Simulation summary

compound, space group, case, theory, remark, result, lab value
Ni5 Ti1, "Cmmm, no. 65", -, GGA-PBEsol, -, bulk modulus 218 GPa, -
MoPt, P4/mmm, -, MEAM (force field), doubtful: it relaxed to a cell whose proportions differ from the given one's by over 8%, cell volume per atom 15 Å^3/atom, -
Ag2 Bi1 Cl6 Li1, "R3, no. 146", "neutral Bi-on-Ag antisite (BiAg) (site 2 of 2), 30-atom cell", DD-r²SCANH, -, calculated largest gap near EF 3.772 eV; calculated energy gap between occupied and unoccupied states 3.772 eV, -
S, "P32, no. 145", "substitutional Li atom (LiS) (site 2 of 2), 1 in 27", GW (G0W0@r²SCAN), -, calculated largest gap near EF 1.323 eV; calculated energy gap between occupied and unoccupied states 1.167 eV, "undoped S (native sulfur, Fddd): band gap = 2.6 eV (approximate)"
Nb1 Si6 Ti2, "C222, no. 21", "substitutional As impurity at the Si site (AsSi) (14-fold site), 1 in 24", HSEsol, -, N(E) within ~0.4 eV of EF 0.227 states/eV per atom, -
Ni3Cu2Al, P-3, "neutral Al vacancy, 36-atom cell", r²SCAN+rVV10, -, N(E) within ~0.4 eV of EF 0.750 states/eV per atom; spin polarization around the Fermi energy -41.47 %; net spin magnetic moment per cell 5.24 μ_B; maximum local spin moment 0.439 μ_B, -
Ta5Ru3, P4/mmm, "(110) surface, 11.2 Å film", HISS, -, N(E) within ~0.2 eV of EF 0.469 states/eV per atom, -
Al2 Pd2 Zn3, "C2/m, no. 12", -, PET-OMat-S (machine-learned potential), -, formation enthalpy -0.5 eV/atom, -
Rh3GeBi2, Cmc21, "(100) surface, 5.8 Å film", MACE-MPA-0 (machine-learned potential), -, E_surf 0.6 J/m2, -
zircon-type YbAsO4, -, -, MACE-MPA-0 (machine-learned potential), -, bulk modulus 87 GPa, -
La1 Rh1 Zn11, "P-1, no. 2", -, r²SCAN+D3(BJ), -, N(E) within ~0.4 eV of EF 0.340 states/eV per atom, -
Pb2SSe, P4/nmm, "(110) surface, 12.3 Å film", TASK, -, electron affinity (EA) 2.1 eV, -
Ga5 In1 S6, "P3m1, no. 156", "substitutional Al impurity at the In site (AlIn), 1 in 4", MGGAC, -, calculated largest gap near EF 1.960 eV; calculated energy gap between occupied and unoccupied states 1.960 eV, -
PdZnIn4, P4/mmm, -, HSE, -, N(E) within ~0.4 eV of EF 0.284 states/eV per atom, -
Nb6 Rh1 W1, "Pm-3, no. 200", "neutral vacant W site (VW), 32-atom cell, from the pure elements", MS-PBEl, doubtful: it includes the strain energy of another functional's geometry, defect formation enthalpy ΔHf 3.0 eV, -
Ba5 Bi3 O1, "Fmmm, no. 69", "neutral vacant O site (VO), 36-atom cell", HSE, -, N(E) within ~0.4 eV of EF 0.189 states/eV per atom, -
Ca4 Sr3 Zn1 (1 1 0), "P4/mmm, no. 123", 11.0 Å film, r²SCAN, -, E_surf 0.4 J/m2, -
S1 Te1 W1, "F-43m, no. 216", -, HSE, doubtful: it includes the strain energy of another functional's geometry, formation enthalpy -0.4 eV/atom, -
Hf7 Nb1 Rh2 Zn2, "P4mm, no. 99", middle pair, PET-OMAD-S (machine-learned potential), -, pair interaction energy (negative = attractive) 0.006 eV, -
NaCaCoH6, F-43m, "(110) surface, 4.9 Å film", GGA-PBEsol, -, electron affinity (EA) 2.2 eV, -
CdZnSeTe, I212121, "Sb substituting for Zn, 1 in 8", HSE, -, substitutional energy 3.3 eV, -
Co4Ni, I4/m, -, optB88-vdW+SOC, -, N(E) within ~0.4 eV of EF 1.178 states/eV per atom; maximum local spin moment 1.602 μ_B; maximum absolute m_orb over all atomic sites 0.074 μ_B, -
Lu5 Si3, "P63/mcm, no. 193", "substitutional As impurity at the Si site (AsSi), 16.7% As", r²SCAN, -, lattice parameter a 8.191 Å; length of lattice vector c 6.099 Å; average distance from the dopant site to its 11 nearest neighbors 3.109 Å; volume change per atom -0.419 %, -
LiScTi2O6, Pmc21, "neutral O vacancy (next to 1 Li and 2 Ti), 40-atom cell, from the pure elements", r²SCAN+D3(BJ)-ATM, -, defect formation enthalpy ΔHf 6.2 eV, -
Ag2 Al6 Ga1, "C2/m, no. 12", "neutral N interstitial (N_i), 27-atom cell", GGA-PBEsol, -, N(E) within ~0.4 eV of EF 0.374 states/eV per atom, -
Ni4 Rh1 Sc1, "F-43m, no. 216", "neutral vacant Sc site (VSc), 24-atom cell, from the pure elements", r²SCAN, -, defect formation enthalpy ΔHf 5.0 eV, -
Ba6 Ga2 O1, "P21/c, no. 14", -, HSEsol, -, N(E) within ~0.4 eV of EF 0.770 states/eV per atom, -
Hf1 Mo1 Zn1 Zr1, "P4mm, no. 99", "neutral Zr-on-Zn antisite (ZrZn), 32-atom cell, from the pure elements", r²SCAN+SOC, doubtful: it includes the strain energy of another functional's geometry, defect formation enthalpy ΔHf 1.4 eV, -
Mg3ZrCu4, R-3m, "neutral Zr-on-Mg antisite (14-fold site), 32-atom cell", r²SCAN+SOC, -, N(E) within ~0.4 eV of EF 0.454 states/eV per atom, -
In3 La3 Rh1 Sn2 (10-10), "P-62m, no. 189", 6.6 Å film, HSE, -, calculated VBM–CBM gap 0.0 eV, -
TiMo3S2Se6, P3m1, "neutral S vacancy (site 1 of 2), 48-atom cell", GFN1-xTB (tight binding), doubtful: it relaxed to a cell whose proportions differ from the given one's by over 8%, N(E) within ~0.4 eV of EF 0.363 states/eV per atom, -
La2MnNiO6, P21/c, "(010) surface, 8.1 Å film", HSE, -, E_vac − E_VBM 6.4 eV, -